Within PBEsol on HSE06 geometries, the Sn_Ga–V_Ga complex in ZB GaAs (charge -1, spin 1/2, about C1 symmetry, nucleus: As with 3 Ga at 2.42 to 2.45 Å, 3.66 Å from the atom with the most spin) (remark: probably depends on the cell's size; sensitive to the k-mesh; the isotropic part lacks core polarization; in a test radical the isotropic part was over 25% off the all-electron value) is found to have a ⁷⁵As isotropic hyperfine coupling constant a_iso of 63.0 MHz and an axial component T of the As-75 hyperfine tensor (A∥ = a_iso + 2T) of 14.2 MHz.